Simulation summary

Task: estimate the PBEsol result for SrMnGe (space group P4/nmm, no. 129) (+2% uniaxial strain along [001]).
Answer: computed E_gap 0.00 eV

Task: estimate the r²SCAN+D3(BJ) result for InSiS3 (space group P-31m, no. 162) (+0.5% biaxial strain in the (0001) plane).
Answer: cell volume per atom 21.9 Å3/atom

Q: What does HISS give for hexagonal PdTe (remark: without LO-TO splitting)?
A: The top zone-centre optical mode is 183 1/cm.

Q: What does LDA give for Ir4As4TeSe3 (space group R3, no. 146) (remark: doubtful: it includes the strain energy of another functional's geometry)?
A: The ΔHf is -0.50 eV atom⁻¹.

Task: estimate the PET-OMat-S (machine-learned potential) result for La2CoGa (space group R3m) (remark: without LO-TO splitting).
Answer: top zone-centre optical mode 208 1/cm

Task: estimate the HSE06 result for wurtzite SiGe.
Answer: computed E_gap 1.02 eV
Measurements on Si0.5Ge0.5 (alloy, amorphous) find an optical gap of 1.45 eV (film, hydrogenated a-Si,Ge:H, about 50 at.% Ge, glow discharge, Tauc plot).

Task: estimate the HISS result for Ba2Rh2Zn (space group R-3m, no. 166) (-2.4% biaxial strain in the (0001) plane).
Answer: frequency of the lowest Γ-point optical mode (negative values denote imaginary frequencies) 25.75 1/cm

Q: What does vdW-DF give for ZrCu2Ni2Ga (space group Imm2, no. 44)?
A: The D(E) averaged from about 0.2 eV below to about 0.2 eV above EF is 0.721 states/eV per atom.

Q: What does PBEsol give for SrLaAg2Ge2 (space group P-3m1, no. 164) (remark: doubtful: it relaxed to a cell whose proportions differ from the given one's by over 8%)?
A: The compression modulus is 60 GPa.

Q: What does MACE-MPA-0 (machine-learned potential) give for Ta3W2Ru (space group Cmm2, no. 35)?
A: The compression modulus is 265 GPa.

Task: estimate the GW (G0W0 from HSE06) result for Be4SeO7 (space group F-43m).
Answer: computed smallest valence-to-conduction band gap at the same k-point 3.338 eV

Q: What does PBEsol give for Os6AlSi (space group P4/mmm, no. 123)?
A: The frequency of the lowest Γ-point optical mode (negative values denote imaginary frequencies) is -74.24 1/cm.

Task: estimate the PET-OMat-S (machine-learned potential) result for MgScCu (space group I4mm, no. 107).
Answer: frequency of the lowest Γ-point optical mode (negative values denote imaginary frequencies) 175.0 1/cm

Task: estimate the r2SCAN result for Sr2SnPbSi (space group Pm, no. 6) (+2.4% biaxial strain in the (010) plane).
Answer: maximum distance from Pb to its first-shell neighbors 2.736 angstrom and strain along the (010) plane normal -1.191 %

Q: What does PET-MAD-S 1.6 (machine-learned potential) give for Sc4Ga2CN (space group P-3m1, no. 164)?
A: The elastic stiffness coefficient c44 is 55.06 GPa, the νH is 0.230, the longitudinal sound speed in the polycrystalline material is 6.276 km s⁻¹, the transverse sound velocity vt of the polycrystalline aggregate is 3.717 km s⁻¹ and the Debye temperature from elastic constants is 482.9 K.

Task: estimate the r2SCAN result for SrMg2Ti2O7 (space group Imm2, no. 44).
Answer: cell volume per atom 11.1 Å3/atom

Q: What does r²SCAN+rVV10 give for TaHf2S2Se4 (space group P3m1)?
A: The frequency of the lowest Γ-point optical mode (negative values denote imaginary frequencies) is 19.37 1/cm.

Task: estimate the PBEsol result for RbScO2 (space group P63/mmc) (at 6 GPa) (remark: without LO-TO splitting).
Answer: top zone-centre optical mode 611 1/cm

Task: estimate the r2SCAN result for NaLa2TaS6 (space group R3, no. 146).
Answer: computed E_gap 2.02 eV

Task: estimate the LAK result for InGeSb2 (space group R-3m, no. 166) (on the lattice of InSnSb2).
Answer: computed E_gap 0.00 eV

Q: What does r2SCAN give for CuGaSSe (space group I2_12_12_1, no. 24)?
A: The cell volume per atom is 20.1 Å3/atom.

Task: estimate the PBEsol+DMFT result for Ba2CoAgC (space group P4/mmm, no. 123).
Answer: computed E_gap 0.00 eV

Q: What does AM05 give for ZrTiGe2Si2 (space group C2/m, no. 12) (remark: doubtful: it includes the strain energy of another functional's geometry)?
A: The ΔHf is -0.42 eV atom⁻¹.

Task: estimate the rev-vdW-DF2 result for AuAlS2 (space group P4_2/m, no. 84) (remark: without LO-TO splitting).
Answer: top zone-centre optical mode 487 1/cm

Task: estimate the LDA+SOC result for BaSr3O4 (space group Pm-3m) (+2% biaxial strain in the (001) plane, other dimensions held).
Answer: frequency of the lowest Γ-point optical mode (negative values denote imaginary frequencies) 40.66 1/cm

Task: estimate the r2SCAN result for InO (space group I4/mmm).
Answer: lattice constant a 3.923 angstrom, unit-cell edge length c 9.514 angstrom, calculated density 5.935 g/cm³ and mean nearest-neighbour distance 2.198 angstrom

Q: What does rVV10 give for HfReS2Te2 (space group P3m1, no. 156)?
A: The cell volume per atom is 24.4 Å3/atom.

Task: estimate the TM result for Zr3C2 (space group R-3m).
Answer: D(E) averaged from about 0.2 eV below to about 0.2 eV above EF 0.419 states/eV per atom

Q: What does PBEsol give for CsSrTlI6 (space group P312) (remark: doubtful)?
A: The average electronic part of the relative permittivity is 3.968 and the directionally averaged long-wavelength refractive index is 1.992.

Q: What does r2SCAN give for Au2CuPSe4 (space group I-4, no. 82)?
A: The cell volume per atom is 23.0 Å3/atom.

Task: estimate the optB86b-vdW result for BaSrPdSi (space group R3m, no. 160).
Answer: cell volume per atom 34.2 Å3/atom

Q: What does PBEsol give for Cu2Al2S3Te (space group C2)?
A: The cell volume per atom is 20.0 Å3/atom.